Crystal	Space group	Case	measured	Functional	Electron work function [eV]
Mn4Ni3As4	P-43m	(100) surface	-	r²SCAN	4.08
(0001) Sc2NbC2Se surface	P-3m1, no. 164	-	-	r²SCAN	5.43
(001) TiIr3O8 surface	Immm, no. 71	-	-	r²SCAN	5.99
(112) Li2MgGa surface	P4/nmm, no. 129	-	-	r²SCAN	3.85
Hg	Im-3m	(110) surface	Hg (solid, R-3m): work function = 4.43 eV (polycrystal, 173 K)	r²SCAN	4.30
(100) orthorhombic perovskite CaRuO3 surface	-	-	-	r²SCAN	4.50
(013) HfCuSi surface	Pnma, no. 62	-	-	GGA-PBEsol	4.24
Ta6InSb	Pm-3	(201) surface	-	GGA-PBEsol	4.38
(10-10) PtCu6 surface	R-3m, no. 166	-	-	r²SCAN	4.80
YSc4O	Cmcm	(100) surface	-	r2SCAN+rVV10	3.27
(111) MnFe6Co2 surface	C2/m, no. 12	-	-	r²SCAN	4.02
(01-15) SrSn2Bi2 surface	R-3m, no. 166	-	-	r²SCAN	3.74
(310) BaPd5Sb4 surface	P4/n, no. 85	-	-	r²SCAN	4.10
(11-22) Ta4WGa3C surface	P6322, no. 182	-	-	r²SCAN	4.48
(101) Zr3TiN4 surface	C2/m, no. 12	-	-	r²SCAN	2.25
(311) Fe3Ni surface	Fm-3m, no. 225	-	-	r²SCAN	4.08
(121) CaYZn4 surface	Immm, no. 71	-	-	r²SCAN	3.13
PtAuTe4	C2/m	(100) surface	-	r2SCAN+rVV10	4.84
(01-15) TiWRe2 surface	R-3m, no. 166	-	-	GGA-PBEsol	4.46
(101) Tc5Si3 surface	I4/mcm, no. 140	-	-	GGA-PBEsol	4.88
(010) Lu2Sc4SiS5 surface	Cmcm, no. 63	-	-	r²SCAN	3.30
(110) Pt2Si surface	Fm-3m, no. 225	-	Pt2Si (I4/mmm): work function = 5.6 eV (approximate mid-value of reported values)	r²SCAN	5.25
(111) Pt2Ga surface	Fm-3m, no. 225	-	-	r²SCAN	5.24
Sr2AlIrO6	Fm-3m	(110) surface	-	r²SCAN	5.14